Computed values

Task: estimate the r2SCAN with a full core hole result for an O atom (neighbours Zn at 1.98 Å (which has 4 O), In at 2.05 Å (4 O), Zn at 2.10 Å (4 O), In at 2.12 Å (6 O)) in non-crystalline In–Ga–Zn oxide with [In]:[Ga]:[Zn] = 2:1:2 (defect-free, quenched sample 2, 1 eV broadening, energy scale calibrated to ZnO's measured peak) (remark: not checked against measurements; a learned potential made the glass).
Answer: absolute height of the 1st of 2 peaks in the oxygen K-edge absorption spectrum 1.09 Mb and O K-edge XAS peak cross-section (peak 2 of 2) 0.79 Mb

Task: estimate the DFT-r2SCAN result for Nb_Hf–V_O in m-HfO2 (on the O site with 4 Hf neighbours at a mean 2.20 Å, net spin 1 μB at charge 0 and 2 μB at charge -1) (remark: the host also self-traps holes; such energies were too low in their lab check).
Answer: vertical photoluminescence energy for hole capture at charge -1 3.08 eV and vertical valence-band-to-defect transition energy, initial charge 0 4.58 eV

Q: What does PBEsol ΔSCF on r2SCAN+rVV10 geometries give for a Si atom (bonded to 4 F, and to O of the surface) of intact adsorbed SiF4 on bare α-Al2O3 (0001) substrate (coverage 0.73 per nm²) (remark: not checked against measurements; partly dissociated, with a bond stretched by over 18%; a bond of the surface opens)?
A: The ΔEB(Si 2p3/2) relative to Si bound to 4 F in SiF4(g) is -1.96 eV.

Task: estimate the HSE06 on r2SCAN geometries result for an O atom (bonded to 1 Ga and 2 Zn; 3.61 Å from the defect) at an O vacancy (charge 0; the missing O was bonded to 1 In and 2 Ga; nearest metals Ga at 1.5 Å, In at 1.7 Å, Ga at 2.5 Å, Zn at 3.3 Å and In at 3.4 Å) in InGaZnO4 in a low-density amorphous state at 5.53 g/cm³ (remark: such values missed their lab check; a learned potential made the glass).
Answer: oxygen-17 quadrupolar coupling C_Q 4.66 MHz

Q: What does B2GP-PLYP-D3(BJ)//ωB97X-D3(BJ) give for the gas-phase DEA reaction GeF2Br2 + e⁻ → GeFBr2⁻ + F (remark: not checked against measurements)?
A: The reaction threshold energy from thermochemistry at 0 K is 1.27 eV.

Q: What does HSE06-D3(BJ)//r2SCAN+rVV10 give for HfCl4 adsorbed on a full inhibitor layer of 2,2,6,6-tetramethyl-3,5-heptanedione (enol) (bound by Hthd + NH2* → C11H19O2* + NH3; 1.7 per nm²) on amorphous Si3N4 surface with 4.3 NH2 nm⁻² and 4.3 NH nm⁻² (1.16 nm² cell) (remark: not checked against measurements; one patch of a glass that a learned potential made; the slab has a lower form)?
A: The non-dissociative adsorption energy (negative if bound) is -0.49 eV.

Q: What does PBEsol + defect scattering theory give for Cd_Ru in hexagonal Ru (P63/mmc, hexagonal)?
A: The average residual resistivity per at.% over crystal directions, dilute limit is 6.41 μΩ cm per at.%.

Task: estimate the PBEsol on HSE06 geometries result for P_N–V_N in hexagonal GaN (charge 0, spin 1/2, about Cs symmetry, nucleus: P with 4 Ga at 2.21 to 2.26 Å, part of the defect, 3.57 Å from the atom with the most spin).
Answer: ∫(ρ↑ − ρ↓) dV over the atom's Voronoi cell -0.002 electrons

Q: What does rev-vdW-DF2//r2SCAN+rVV10 give for the reaction Si3H8(g) → Si2H5* + SiH3* (dissociative adsorption) at the two atoms of the upper terrace's last dimer (bare Si and bare Si) on otherwise H-covered Si(001)-2×1 with rebonded SB steps (4.73 nm² cell) (remark: r2SCAN+rVV10 missed its lab check on barriers)?
A: The Ea from the adsorbed state is 0.53 eV, the saddle-point energy relative to the separated reactants is 0.01 eV, the reverse barrier height Eb,rev is 2.48 eV and the effective energy barrier (largest climb from any state to any later state on the path) is 0.53 eV.

Q: What does DFT-HSE06 give for V_As in cubic GaAs (charge 0, spin 1/2, about Cs symmetry, nucleus: Ga with 4 As at 2.45 to 2.46 Å, 4.13 Å from the atom with the most spin) (remark: this charge is never the stable one)?
A: The ∫(ρ↑ − ρ↓) dV over the atom's Voronoi cell is 0.023 electrons, the s-projected spin magnetization within the atom's PAW sphere is 0.007 electrons, the PAW-sphere p spin population of the atom is 0.011 electrons and the integrated d spin density inside the atomic PAW sphere is 0.003 electrons.

Task: estimate the ωB97M-V//r2SCAN+rVV10 result for the etch reaction CoCl2(s) + en(g) → CoCl2(en)(g) (en = ethylenediamine) of bulk CoCl2 crystal (R-3m) (remark: only r2SCAN+rVV10 has a lab check's verdict).
Answer: energy change of the overall reaction per etched atom 0.25 eV

Task: estimate the DFT-r2SCAN result for an In atom (bonded to 5 O; 3.66 Å from the defect) at interstitial H (charge -1; as H on metal; nearest metals In at 1.9 Å, In at 1.9 Å, Zn at 3.0 Å, Ga at 3.3 Å and In at 3.4 Å) in amorphous In-Ga-Zn oxide (In:Ga:Zn = 2:2:1) (remark: not checked against measurements; a learned potential made the glass; usually not the lowest form at this charge; without the cell's charged background, about 0.2 eV higher per unit of positive charge; with the core hole its sign may differ).
Answer: initial-state indium 1s core-electron binding energy minus its mean value in the film without defects -0.06 eV and In 1s binding energy shift without final-state effects, relative to the same atom in the absence of the defect 0.05 eV